Computed values

gas-phase protolysis SiH3N(CH3)2 + (CH3)2NNH2 → SiH2(N(CH3)2)(NHN(CH3)2) + H2 by ωB97M-V//ωB97X-D3(BJ) → ΔHr(T = 298 K) -63.3 kJ/mol, Gibbs free energy change for the reaction at 100 °C and 1 bar -39.6 kJ/mol, Gibbs free energy change for the reaction at 200 °C and 1 bar -32.9 kJ/mol, Gibbs free energy change for the reaction at 300 °C and 1 bar -26.4 kJ/mol, Gibbs free energy change for the reaction at 400 °C and 1 bar -20.1 kJ/mol
W(110) + 14.2 N/nm² (adsorbed on the bare surface), reaction 1/2 N2(g) → N(surface), surface area of 0.85 nm² per cell by r2SCAN+rVV10 (remark: this method missed its lab check; a rebuilt layer, which a real surface needn't reach) → average reaction energy from zero to this coverage -1.51 eV, average ΔE of reaction over the coverage range from 10.6 per nm² to the present coverage -0.85 eV
alpha-Al2O3, N_O–Zr_Al center, charge +1, spin 1/2, about C1 symmetry, nucleus: Al with 5 O at 1.81 to 2.03 Å and 1 N at 1.93 Å, 1.93 Å from the atom with the most spin by r2SCAN on HSE06 geometries (remark: the isotropic part lacks core polarization) → ²⁷Al isotropic hyperfine coupling constant -24.6 MHz, ²⁷Al dipolar hyperfine coupling b (A∥ = a_iso + 2b) 1.09 MHz
an extra Ti atom in amorphous HfAl2O5, charge +3, Fermi level at mid-gap, mean over cells' lowest sites by PBEsol on r2SCAN geometries (remark: not checked against measurements; a learned potential made the glass; the glass settled further in some cells) → solution energy referenced to bulk Ti -2.25 eV, solution energy relative to an isolated Ti atom -8.07 eV
V_O with added H near the a-Hf0.5Zr0.5O2/a-SiO2 interface, in the amorphous Hf0.5Zr0.5O2, 0.3 Å away from interface 1 by HSE06 (remark: one site in one model; a lower structure may be missing; not checked against measurements) → binding energy Eb referenced to an isolated H atom, positive for a bound state, for the Fermi level at the middle of the amorphous Hf0.5Zr0.5O2 band gap 2.60 eV
the intermediate in the aqueous cleavage of the Ti-O bond of Ti(OH)3-OTi(OH)3 (a cluster model of TiO2) by HF, 2 further explicit waters, etchant at 1 mol/L, a path on which the metal first binds the new group; at this point: with the bond whole and a new group other than water on the metal by B3LYP-D4/C-PCM → Ti–O distance to the leaving group 1.893 Å, length of the new Ti-F bond 1.856 Å, ∠(new ligand–central atom–leaving group) 163 deg
third transition state in the aqueous cleavage of the Si-N bond of Si(SiH3)2(NH2)-NHSiH3 (a cluster model of silicon-rich nitride) by HF2⁻, 3 further explicit waters, etchant at 1 mol/L, associative path; at this point: H transfer by B3LYP-D4/C-PCM → Si–N distance to the leaving group 1.939 Å, absolute value of the imaginary frequency 1029 1/cm
the aqueous cleavage of the Si-O bond of SiF3-OSiF3 (a cluster model of SiO2) by H3PO4, 3 further explicit waters, etchant at 1 mol/L, associative path by ωB97M-V/SMD//B3LYP-D4 (remark: this method missed its lab check; the change with temperature is unreliable) → Gibbs free energy barrier at 80 °C (largest rise from the reactants or any preceding minimum) 43.8 kJ/mol, log10 of the reaction rate per bond in 1/s from the Eyring equation at 80 °C with 1 M etchant 6.4, Gibbs free energy barrier at 160 °C (largest rise from the reactants or any preceding minimum) 61.9 kJ/mol, log10 of the reaction rate per bond in 1/s from the Eyring equation at 160 °C with 1 M etchant 5.5
antiferrodistortive SrTiO3, F_O–Mg_Ti center, charge 0, spin 1/2, on the O site with 4 Sr and 2 Ti at a mean 2.49 Å, about C1 symmetry, nucleus: O with 2 Ti at 1.93 to 2.00 Å and 2 Sr at 2.65 to 2.74 Å, 2.68 Å from the atom with the most spin by r2SCAN on HSE06 geometries (remark: this charge is never the stable one; some of the distortion may be the host's own) → oxygen-17 quadrupole coupling constant (QCC) -1.43 MHz, spin density integrated over the atom's Voronoi cell 0.073 electrons
hexagonal La2O3, Ni_La, overall spin moment 4 μB when the defect charge is +1, 3 μB when it is 0 by HISS (remark: the same atoms are lower as another defect) → total mass-weighted distortion ΔQ (+1/0) 3.62 amu^½ Å, maximum atomic displacement between charge states +1 and 0 0.24 Å
4H-SiC (P63mc), Mg on Si's site next to N on C's site, 4H polytype, charge 0, spin 1/2, on the hexagonal site of C and the quasi-cubic site of Si, about C1 symmetry, nucleus: C with 4 Si at 1.88 to 1.90 Å, 2.88 Å from the atom with the most spin, the lower in isotropic coupling's size of 2 such by DD-PBE0 on HSE06 geometries → isotropic ¹³C hyperfine coupling constant 10.7 MHz, axial component b of the carbon-13 hyperfine tensor (A∥ = a + 2b) 6.61 MHz, spin density integrated over the atom's Voronoi cell 0.059 electrons
reaction Ru(cymene)(chd)* → Ru(cymene)* + chd* on Ru(10-15) precovered with 5.9 CO per nm², 1.69 nm² cell, chd: 1,3-cyclohexadiene, cymene: p-cymene by optB88-vdW//rev-vdW-DF2 (remark: the same calculation in rev-vdW-DF2 missed its lab check on clean surfaces' barriers; an adsorbate's ring lies on the surface, and has nearly left its metal) → forward barrier Ea,fwd, referenced to the adsorbed reactant 0.59 eV
aqueous cleavage of the Si-N bond of Si(NH2)3-N(SiH3)2 (a cluster model of silicon nitride) by H2O2 with its O-O bond intact, 3 additional explicit H₂O, etchant at 1 mol L⁻¹, associative reaction path by r2SCAN-D4/SMD//B3LYP-D4 (remark: this method missed its lab check; probably overstates the barrier, as another protonated group would leave first; rough, as its top isn't a saddle; ωB97M-V's Si-N barriers are far below those from measured etch rates) → effective activation Gibbs energy at 25 °C (maximum rise above the lowest preceding minimum, reactants and off-path minima included) 76.0 kJ/mol, log10 of the reaction rate per bond in 1/s from the Eyring equation at 25 °C with 1 M etchant -0.5
near-interfacial interstitial C in a stack of nitrided SiO2 on the polar faces of 4H-SiC, 0.4 Å into the 4H-SiC from interface 1, the Si face, (0001), of 4H-SiC against nitrided SiO2, bonded to 4 Si at charge +2, bonded to 4 Si at charge -2 by TASK (remark: one site in one model; the defect moves or rebonds away from this site; the same calculation in HSE06 missed its lab check) → defect level (+1/0) above EV of 4H-SiC 0.94 eV, defect level (0/-1) above EV of 4H-SiC 1.92 eV, defect level (-1/-2) above EV of 4H-SiC 2.39 eV
MoP (P-6m2), Rh migration by the vacancy mechanism, on Mo's site, paired with a vacancy of Mo by PBEsol on r2SCAN geometries (remark: not checked against measurements) → solute–vacancy binding energy (positive = attractive) 0.24 eV
amorphous-phase Hf2Si2O5N2, reaction Si-N + HBr → Si-Br + H-N of one molecule with one Si-N bond, minimum from a search over such bonds by PBE0-D3(BJ) on r2SCAN+rVV10 geometries (remark: barely checked against measurements; a learned potential made the glass; probably about 0.2 eV too low, to judge by coupled cluster on molecules; the search is unsure in glasses with a metal; the molecule may have easier ways to react; the attacked bond doesn't fully break; a higher saddle may lie on the way) → TS energy (relative to the isolated molecule and bare glass) 1.69 eV